Within r2SCAN, Y<sub>6</sub>Ni<sub>2</sub>Au [Immm, orthorhombic] is found to have a mean Bader basin volume (Y) of 21.1 Å³, a mean Bader basin volume (Ni) of 26.4 Å³ and a mean Bader basin volume (Au) of 41.2 Å³. Ni<sub>2</sub>Pd<sub>8</sub>Zn [C2/m, monoclinic] was studied in r2SCAN, where its mean Bader basin volume (Ni) equals 11.0 Å³, its mean Bader basin volume (Pd) equals 15.3 Å³ and its mean Bader basin volume (Zn) equals 11.2 Å³.